Task: estimate the HSE06 on r2SCAN geometries result for a Ga atom (neighbours O at 1.90, 1.93, 1.94, 1.98 and 1.98 Å; H at 2.11 Å; nearest metal Ga at 2.98 Å; 2.11 Å from the defect) at interstitial H (charge 0; as H on metal; nearest metals Zn at 1.7 Å, Ga at 2.1 Å, Ga at 2.6 Å, In at 2.9 Å and In at 3.3 Å) in amorphous InGaZnO$_4$ cooled from the melt at 3 K/ps (remark: a learned potential made the glass; the structure isn't a minimum in HSE06; this method's Ga and In couplings were 30 to 70% too small in two measured radicals; the isotropic part lacks core polarization; this form is never the stable one in HSE06).
Answer: a$_{iso}$ for ⁶⁹Ga -80.1 MHz, smallest-magnitude principal component of the ⁶⁹Ga HFC tensor -68.7 MHz, intermediate-magnitude ⁶⁹Ga A-tensor principal component -85.5 MHz and ⁶⁹Ga hyperfine tensor eigenvalue of greatest magnitude -86.1 MHz